Q: What does SCAN give for Ti5MoSi4 (P4/m, No. 83)?
A: The density of states within about 0.4 eV of the Fermi level is 0.530 states/eV per atom.